First-principles data

## tetragonal barium titanate (space group P4mm), Pt substituting for Ti
r2SCAN with HSE06 band edges results
remark: the perfect host is probably unstable at 0 K; a charge may not be stable; such peaks were too low in GaN
photoluminescence peak energy for radiative recombination of a conduction-band electron with the defect in charge state +1: 1.77 eV

## InAl3P4 (space group P-43m), Re on In's site, an ordered alloy
r2SCAN with HSE06 band edges results
remark: such peaks were too low in GaN
photoluminescence peak energy for radiative recombination of a conduction-band electron with the defect in charge state +1: 1.31 eV

## ordered Hf<sub>0.5</sub>Zr<sub>0.5</sub>O<sub>2</sub> (space group P-1), Sc substituting for Zr, alloy with ordered site occupancies
r2SCAN with HSE06 band edges + a polaron self-interaction correction results
remark: a charge may not be stable; such peaks were too low in GaN; this method missed its lab check on levels
photoluminescence peak energy for radiative recombination of a conduction-band electron with the defect in charge state 0: 3.47 eV

## ordered Mg<sub>0.25</sub>Zn<sub>0.75</sub>Se (space group P-43m), Na substituting for Mg, alloy with ordered site occupancies
r2SCAN with HSE06 band edges + a polaron self-interaction correction results
remark: not converged with the cell's size; such peaks were too low in GaN; this method missed its lab check on levels
photoluminescence peak energy for radiative recombination of a conduction-band electron with the defect in charge state 0: 1.69 eV

## gallium phosphide, Ca substituting for Ga
r2SCAN with HSE06 band edges results
remark: such peaks were too low in GaN; this method missed its lab check on levels
photoluminescence peak energy for radiative recombination of a conduction-band electron with the defect in charge state 0: 1.46 eV

## 2H-MoTe2 (space group P63/mmc), interstitial N
r2SCAN+rVV10 with HSE06 band edges results
remark: a lower state may be missing; such peaks were too low in GaN
photoluminescence peak energy for radiative recombination of a conduction-band electron with the defect in charge state +1: 0.63 eV

## Ga3AlP4 (space group P-43m), Li on Ga's site, an ordered alloy
r2SCAN with HSE06 band edges results
remark: such peaks were too low in GaN
photoluminescence peak energy for radiative recombination of a conduction-band electron with the defect in charge state -1: 1.36 eV

## rhombohedral LaAlO3 (space group R-3c), Y on Al's site
r2SCAN with HSE06 band edges + a polaron self-interaction correction results
remark: such peaks were too low in GaN
photoluminescence peak energy for radiative recombination of a conduction-band electron with the defect in charge state +1: 3.44 eV

## ordered Ga<sub>0.25</sub>Al<sub>0.75</sub>P (space group P-43m), W at an interstitial site, alloy with ordered site occupancies
r2SCAN with HSE06 band edges results
remark: a lower state may be missing; such peaks were too low in GaN
vertical emission energy for radiative hole capture by the 0 state: 1.10 eV

## ordered Ga<sub>0.125</sub>Al<sub>0.875</sub>N (space group Cm), Au at an interstitial site, alloy with ordered site occupancies
r2SCAN with HSE06 band edges results
remark: a lower state may be missing; not converged with the cell's size; a charge may not be stable; such peaks were too low in GaN
vertical emission energy for radiative hole capture by the 0 state: 3.14 eV

## cristobalite-like GeSe2 (space group I-42d), Ru on Ge's site
r2SCAN+rVV10 with HSE06 band edges results
remark: a lower state may be missing; such peaks were too low in GaN
vertical emission energy for radiative hole capture by the -1 state: 1.20 eV

## ordered Ga<sub>0.875</sub>Al<sub>0.125</sub>As (space group F-43m), Re substituting for Ga, alloy with ordered site occupancy, 4a crystallographic site with 4 adjacent arsenic atoms, 2.46 Å away on average
r2SCAN with HSE06 band edges results
remark: such peaks were too low in GaN
photoluminescence peak energy for radiative recombination of a conduction-band electron with the defect in charge state +1: 1.07 eV

## Al<sub>7</sub>BN<sub>8</sub> (space group Cm), Bi substituting for B, alloy with ordered site occupancies
r2SCAN with HSE06 band edges results
remark: such peaks were too low in GaN
photoluminescence peak energy for radiative recombination of a conduction-band electron with the defect in charge state +1: 2.43 eV

## ZrSiO4 (space group I41/amd), interstitial Au
r2SCAN with HSE06 band edges results
remark: a lower state may be missing; the guest may have taken a host atom's site; the carriers may be the host's own; such peaks were too low in GaN
vertical emission energy for radiative hole capture by the -1 state: 1.88 eV